{"formula": "C18H14Cl2PdSe2", "sg": "P-1", "xc": "r²SCAN+rVV10", "Cl 3p orbital occupancy per atom": 5.6, "centre of gravity of the occupied Cl 3p states with respect to the top of the valence band [eV]": -1.72}
{"formula": "Zn4AgPd3", "sg": "Pmmm", "xc": "r²SCAN", "electric field gradient V_zz at Ag [×10²¹ V/m²]": -1.30, "EFG asymmetry parameter η at the Ag site": 0.40}
{"formula": "CuSc3Se", "sg": "Cmcm", "xc": "r²SCAN", "Sc 3d orbital occupancy per atom": 1.9, "E_F-referenced center of mass of the occupied Sc 3d partial DOS [eV]": -1.67, "Cu 3d orbital occupancy per atom": 9.6, "E_F-referenced center of mass of the occupied Cu 3d partial DOS [eV]": -3.37, "Se 4p orbital occupancy per atom": 4.7, "E_F-referenced center of mass of the occupied Se 4p partial DOS [eV]": -4.90}
{"formula": "InAu2Ca3", "sg": "P4/mmm", "xc": "r²SCAN", "lightness in the CIE L*a*b* color space": 77, "a*": 6, "CIELAB b* (+ yellow, − blue)": 8, "chroma in the CIE L*a*b* colour space": 10}
{"formula": "RuFeSr4O8", "sg": "Cmmm", "xc": "r²SCAN+U", "dE_g/dP [meV/GPa]": -14.2, "computed bandgap volume deformation potential α_V [eV]": 1.86, "computed direct band gap deformation potential ∂E_g,dir/∂ln V [eV]": 1.78, "d ln M/d ln V": 0.13, "inverse volume compressibility [GPa]": 131}
{"formula": "normal spinel Mg2TiO4", "sg": "Fd-3m", "xc": "r²SCAN shifted to the HSE06 gap", "RI (long-wavelength limit)": 1.88, "ε_∞": 3.54, "RI at 589 nm": 1.91, "Abbe's number": 40, "photon energy hν at the 1 per micron onset of direct absorption [eV]": 6.36, "computed blueshift of the absorption onset from the bandgap [eV]": 0.06, "observed": "refractive index 1.959 (cubic, at 589 nm)"}
{"formula": "Li2ZnSe2", "sg": "P3m1", "xc": "r²SCAN + spin-orbit coupling", "SO split-off energy [eV]": 0.38, "magnitude of the valence-band spin splitting [meV]": 0.00, "CB spin splitting [meV]": 0.00, "spin-splitting coefficient α_CB [eV Å]": 0.09}
{"formula": "lintisite (Na3LiTi2Si4O14·2H2O)", "xc": "r²SCAN", "electron DOS effective mass [m_e]": 30, "electron effective density of states (Nc) at room temperature [cm⁻³]": 4.1e+21, "energy difference between the first and second conduction bands [eV]": 0.00, "m_h* [m_e]": 22, "hole DOS mass m_dh [m_e]": 19, "effective valence band density of states (300 K) [cm⁻³]": 2e+21}
{"formula": "ScNiIO6", "sg": "P-31c", "xc": "r²SCAN", "formation energy relative to the convex hull [meV/atom]": 96, "cohesion energy [eV atom⁻¹]": 4.41, "theoretical density [g cm⁻³]": 5.34, "formation energy with SOC [eV atom⁻¹]": -1.402}
{"formula": "BaCaHfSnO6", "sg": "F-43m", "xc": "r²SCAN", "Bader volume averaged over Ba sites [Å3]": 21.4, "Bader volume averaged over Ca sites [Å3]": 13.9, "Bader volume averaged over Hf sites [Å3]": 9.5, "Bader volume averaged over Sn sites [Å3]": 9.3, "Bader volume averaged over O sites [Å3]": 14.0}
{"formula": "Fe2TlCsCl8", "sg": "C2/m", "xc": "r²SCAN+U+rVV10", "E(VB) − E(VB−1) in the spin channel of the valence-band maximum [eV]": 0.00}
{"formula": "Sr4Sn2N", "sg": "I41/amd", "xc": "r²SCAN", "plasma frequency [eV]": 1.66, "root-mean-square Fermi velocity [×10⁵ m/s]": 3.08, "electrical resistivity times electron MFP [×10⁻¹⁶ Ω m²]": 59.1, "minimum unscreened plasma frequency [eV]": 1.17, "maximum plasma energy ħω_p [eV]": 1.85, "best-axis ρλ [×10⁻¹⁶ Ω m²]": 47.2}
{"formula": "Au2AgPtCa4", "sg": "R-3m", "xc": "r²SCAN", "reflectance dip wavelength [nm]": 670, "reflectivity at the dip [%]": 51}
{"formula": "TcKCsF6", "sg": "P-31c", "xc": "HSE06", "computed E_g (direct) [eV]": 5.93}
{"formula": "UAuKTe3", "sg": "Cmcm", "xc": "r²SCAN+rVV10", "largest sphere-integrated spin magnetic moment [Bohr magnetons]": 2.20, "altermagnetic stabilisation energy, min E_other − min E_AM [meV per magnetic atom]": -15}
{"formula": "Al4Zn3MgLa2", "sg": "P-4m2", "xc": "r²SCAN", "remark": "metallic, and in good metals electrons carry most of the heat", "electronic thermal conductivity LσT at room temperature (Wiedemann–Franz) [W m⁻¹ K⁻¹]": 35, "K/G": 1.49, "longitudinal sound velocity v_L [km s⁻¹]": 5.25, "transverse wave speed c_T [km s⁻¹]": 3.13, "Debye velocity [km s⁻¹]": 3.46, "T_D [K]": 375, "minimum lattice contribution to the thermal conductivity [W m⁻¹ K⁻¹]": 0.85}
{"formula": "InAuY", "sg": "P-62m", "xc": "r²SCAN", "Fermi-level density of states [per eV per atom]": 0.34}
{"formula": "AuLaCa2Ba", "sg": "P4/mmm", "xc": "r²SCAN", "ε_2^inter(3 eV)": 4.2, "ε_2^inter(5 eV)": 2.9}
{"formula": "K2PbNiN6O12", "sg": "Fm-3", "xc": "r²SCAN+U", "electric field gradient V_zz at K [×10²¹ V/m²]": 0.00, "electric field gradient V_zz at Pb [×10²¹ V/m²]": 0.00, "electric field gradient V_zz at Ni [×10²¹ V/m²]": 0.00, "electric field gradient V_zz at N [×10²¹ V/m²]": -10.1, "EFG asymmetry parameter η at the N site": 0.30, "modulus of the nitrogen nuclear quadrupole coupling e²Qq/h [MHz]": 4.97}
{"formula": "Pd2IrTa", "sg": "Amm2", "xc": "r²SCAN", "reflectance at 450 nm [%]": 57, "reflectance at 550 nm [%]": 57, "reflectance at 633 nm [%]": 57, "reflectance at 650 nm [%]": 57}
{"formula": "Ca2ZnB2O6", "sg": "C2/m", "xc": "r²SCAN + spin-orbit coupling", "magnitude of the valence-band spin splitting [meV]": 0.00, "valence-band spin-splitting constant [eV Å]": 0.00, "CB spin splitting [meV]": 0.00, "spin-splitting coefficient α_CB [eV Å]": 0.00}
{"formula": "Zn2Ag3Ca3", "sg": "Cmcm", "xc": "r²SCAN", "hyperbolic spectral bandwidth Δ(ħω) [eV]": 0.00, "average interband ε₂ between 800 and 2500 nm": 45}
{"formula": "HfAg2CsF8", "sg": "C2/m", "xc": "r²SCAN", "electric field gradient V_zz at Hf [×10²¹ V/m²]": -5.39, "EFG asymmetry parameter η at the Hf site": 0.39, "modulus of the hafnium nuclear quadrupole coupling e²Qq/h [MHz]": 439, "max. NQR freq. (Hf) [MHz]": 92.7}
{"formula": "Pd3NiTiHf2As4", "sg": "Pm", "xc": "r²SCAN", "Pd 4d orbital occupancy per atom": 9.2, "E_F-referenced center of mass of the occupied Pd 4d partial DOS [eV]": -3.78, "As 4s orbital occupancy per atom": 1.5, "E_F-referenced center of mass of the occupied As 4s partial DOS [eV]": -12.13, "As 4p orbital occupancy per atom": 3.8, "E_F-referenced center of mass of the occupied As 4p partial DOS [eV]": -4.27}